Computed values

Crystal & System & Functional & Remark & Ea relative to separately adsorbed reactants [eV] \\
\hline
conversion of surface-bound Me-amd and HCOOH into surface-bound HMe-amd and HCOO on ruthenium (10-11) & HMe-amd: N,N'-dimethylacetamidine, Me-amd: N,N'-dimethylacetamidinate & optB88-vdW//rev-vdW-DF2 & the same calculation in rev-vdW-DF2 missed its lab check & 0.52 \\